First-principles data

Within PBEsol, trigonal Ti$_{6}$In$_{2}$O [P$\bar{3}$m1] (started as C2/m) is found to have a formation energy of -0.81 eV atom⁻¹.
tetragonal TiTaNiGa$_{5}$ [P4/mmm] was studied in r²SCAN, where its elastic modulus C$_{13}$ equals 74.36 GPa, its elastic modulus C$_{33}$ equals 231.9 GPa, its elastic modulus C$_{44}$ equals 71.19 GPa, its maximum spin magnetic moment on a single atom equals 0.657 μB, its Hill-averaged Poisson ratio equals 0.263 and its longitudinal wave speed c$_{L}$ in a polycrystal equals 5.178 km/s.
Within PBEsol, trigonal MoVGaC [P$\bar{3}$m1] is found to have an average volume per atom of 12.3 Å3/atom.
Within PBEsol, rhombohedral Al$_{2}$PAs [R3m] (-2.4% biaxial strain in the (10-10) plane, other dimensions held) is found to have an E(ε) − E(0) of 15.90 meV atom⁻¹ and a half-trace of the in-plane stress tensor (compression negative) of -5.055 GPa.